Simulation summary

crystal, system, functional, remark, result
free-standing (101̄0)-cut membrane of corundum-structured Ga₂O₃ (R3̄c) comprising 10 cationic layers, "indices for (a, b, c) = (5.0, 5.0, 13.4) Å, 3 HF(ads) per 67 Å² on each side", r2SCAN+rVV10, not checked against measurements, "interlayer relaxation between cation layers 1 and 2 relative to the bulk (numbered from the surface, averaged over both faces) -0.5 %; interlayer relaxation between cation layers 2 and 3 relative to the bulk (numbered from the surface, averaged over both faces) 3.0 %; interlayer relaxation between cation layers 3 and 4 relative to the bulk (numbered from the surface, averaged over both faces) -1.3 %; interlayer relaxation between cation layers 4 and 5 relative to the bulk (numbered from the surface, averaged over both faces) 0.6 %; interlayer relaxation between cation layers 5 and 6 relative to the bulk (numbered from the surface, averaged over both faces) -0.8 %"
self-standing CeO₂(111) film of 5 cationic layers derived from the bulk Fm-3m fluorite structure, "+2% equibiaxial strain, adsorbate-free", r2SCAN+rVV10, this method missed its lab check, "interlayer relaxation between cation layers 1 and 2 relative to the bulk (numbered from the surface, averaged over both faces) -0.7 %; interlayer relaxation between cation layers 2 and 3 relative to the bulk (numbered from the surface, averaged over both faces) 0.1 %"